First-principles data

r²SCAN on HSE06 geometries predicts that a defect pair of molybdenum replacing indium and interstitial fluorine in c-diindium trioxide (charge +1, spin 1/2, on the In site with 6 O at a mean 2.19 Å, about C1 symmetry, nucleus: F with 1 Mo at 2.07 Å, 2 In at 2.21 to 2.37 Å and 2 O at 2.30 to 2.36 Å, part of the defect, 2.07 Å from the atom with the most spin) (remark: in a test radical the isotropic part was over 25% off the all-electron value) has a ¹⁹F isotropic hyperfine interaction A_iso of 20.8 MHz and a ¹⁹F dipolar hyperfine coupling T (A∥ = A_iso + 2T) of 20.3 MHz. PBEsol on HSE06 geometries gives F on O's site next to Ti on Hf's site in monoclinic HfO2 (P21/c) (charge 0, spin 1/2, on the O site with 3 Hf at a mean 2.08 Å, about C1 symmetry, nucleus: F with 2 Hf at 2.12 to 2.24 Å and 1 Ti at 2.21 Å, part of the defect, 2.21 Å from the atom with the most spin) (remark: in a test radical the isotropic part was over 25% off the all-electron value) a ¹⁹F isotropic hyperfine interaction A_iso of -4.47 MHz and a ¹⁹F dipolar hyperfine coupling T (A∥ = A_iso + 2T) of 14.1 MHz. r²SCAN on HSE06 geometries predicts that a defect pair of boron replacing carbon and interstitial fluorine in 4H-carborundum (4H polytype, charge -1, spin 1/2, on the quasi-cubic site of C, about Cs symmetry, nucleus: F with 3 Si at 1.88 to 1.93 Å and 1 B at 2.14 Å, part of the defect, 2.14 Å from the atom with the most spin) (remark: this charge is never the stable one; in a test radical the isotropic part was over 25% off the all-electron value) has a ¹⁹F isotropic hyperfine interaction A_iso of 435 MHz and a ¹⁹F dipolar hyperfine coupling T (A∥ = A_iso + 2T) of 203 MHz. HSE06 hybrid DFT predicts that a defect pair of fluorine replacing oxygen and fluorine replacing oxygen in hafnium zirconate (HfZrO4) (Pc) (polar orthorhombic phase, Hf and Zr in alternate (001) planes, charge +1, spin 1/2, on the O site with 1 Hf and 2 Zr at a mean 2.11 Å and the O site with 2 Hf and 1 Zr at a mean 2.11 Å, about C1 symmetry, nucleus: F with 2 Hf at 2.14 to 2.28 Å and 1 Zr at 2.33 Å, part of the defect, 2.33 Å from the atom with the most spin) (remark: this charge is never the stable one; in a test radical the isotropic part was over 25% off the all-electron value) has a ¹⁹F isotropic hyperfine interaction A_iso of 16.9 MHz and a ¹⁹F dipolar hyperfine coupling T (A∥ = A_iso + 2T) of 4.10 MHz. r²SCAN on HSE06 geometries predicts that a defect pair of fluorine replacing oxygen and interstitial fluorine in m-zirconium(IV) oxide (charge +1, spin 1/2, on the O site with 3 Zr at a mean 2.09 Å, about C1 symmetry, nucleus: F with 1 O at 2.09 Å, 3 Zr at 2.18 to 2.63 Å and 1 F at 2.24 Å, part of the defect, 2.09 Å from the atom with the most spin) (remark: in a test radical the isotropic part was over 25% off the all-electron value) has a ¹⁹F isotropic hyperfine interaction A_iso of 291 MHz and a ¹⁹F dipolar hyperfine coupling T (A∥ = A_iso + 2T) of 274 MHz.